AsGa, (V_Ga + S_As) complex, charge 0, C3v symmetry, local vibrational mode: the only one, 2-fold degenerate by HSE06 at r2SCAN's lattice (remark: the ground state's spin is unsure; another spin is lower in r2SCAN; may lie within the host's longitudinal optical band) → harmonic wavenumber (64-site cell, one k-point) 305 cm-1